DFT results

r2SCAN+rVV10 gives the (01-16) surface of GaSi2Se (space group P-3m1) (remark: may be polar) a surface energy γ of 1.13 J/m^2.
r2SCAN+rVV10 predicts that the (01-11) surface of KCu3O2 (space group P-3m1) has a surface energy γ of 0.39 J/m^2.
r2SCAN gives a (10-10)-oriented surface of 9R-RuBaO3 (space group R-3m) a surface energy γ of 1.03 J/m^2.
r2SCAN gives a (10-11)-oriented surface of Pb3Sb4O9 (space group R3c) a surface energy γ of 0.30 J/m^2.